Computed values

compound & space group & case & method & remark & result \\
\hline
HfReSe3Te & P3m1 & - & rVV10 & without LO-TO splitting & highest optical phonon frequency at Γ 220 cm^-1 \\
AuCl3 & P21/c & at 0.5 GPa & B1WC & - & calculated min. direct gap 2.451 eV \\
scandium platinum boride Sc$_2$Pt$_6$B & Fm-3m & - & r²SCAN & doubtful: the average over energy may be far from the value at the Fermi level itself, and can even change the other way & electronic DOS in a window of about ±0.2 eV centered on the Fermi energy 0.674 states/eV per atom \\
Zr$_6$SnBi$_2$ intermetallic & P-62m & - & r²SCAN & - & C33 151.4 GPa; C44 50.40 GPa; Hill-averaged Poisson ratio 0.319; polycrystalline longitudinal sound velocity 4.454 km s⁻¹; transverse acoustic velocity v$_T$ in polycrystalline form 2.296 km s⁻¹; Θ$_D$ (elastic) 266.4 K \\